Crystal, Symmetry, System, Functional, Remark, Result
ordered Sn0.25Ge0.75Te, "Pm, monoclinic", "neutral V_Ge defect (site 3 of 3), 32-atom cell, from the pure elements", DFT-LDA, doubtful: it includes the strain energy of another functional's geometry, defect formation energy 0.64 eV
Zn3Al, "I4/mmm, tetragonal", -, r2SCAN+D3(BJ), -, density of states within about 0.4 eV of the Fermi level 0.303 states/eV per atom
Pt4CuGa(110) surface, "C2/m, monoclinic", 10.8 Å film, mBEEF, -, density of states within about 0.2 eV of the Fermi level 0.596 states/eV per atom
NiCd3, "Pm-3m, cubic", -, DFT (r2SCAN), -, volume 17.6 Å³/atom
Sr2AuN, "R-3m, rhombohedral", -, PET-OMAD-S (machine-learned potential), -, elastic constant C44 30.49 GPa; Poisson's ratio (Hill average) 0.273; longitudinal speed of sound in a polycrystal 3.460 km/s; transverse speed of sound in a polycrystal 1.932 km/s; elastic Debye temperature 224.2 K
full-Heusler Co2FeAl, -, "Cd_Al defect, 1 in 8", DFT (PBEsol), -, density of states within about 0.4 eV of the Fermi level 0.454 states/eV per atom; spin polarisation near the Fermi level -0.84 %; largest spin moment on one atom 2.759 μB
ordered MoSe1.5Te0.5, "P3m1, trigonal", "Fe_Mo defect (next to 3 Se and 3 Te), 1 in 8", rev-vdW-DF2, -, net spin moment of the cell 2.001 μB; largest spin moment on one atom 1.829 μB
V4W5, C2/m, "(010) surface, 6.5 Å film", DFT (r2SCAN), -, density of states within about 0.2 eV of the Fermi level 1.070 states/eV per atom